Calculated properties

ScSbSe2Te (R3m), 2D sheet, 2-layer-thick film by DFT (LDA) (remark: doubtful) → ionization energy 6.24 eV
(0 0 1) Hg surface (Im-3m), slab thickness = 9.4 Å by r2SCAN+D3(BJ) → electron affinity 4.22 eV
Zr2CN (R-3m), neutral interstitial O atom, 28-atom simulation cell, with respect to the elemental phases by DFT-r2SCAN (remark: doubtful: it includes the strain energy of another functional's geometry) → formation energy -0.25 eV
VSnS3Se (P21/m), 2D sheet, 2-layer-thick film by DFT-PBE → magnetic moment 0.14 μB per atom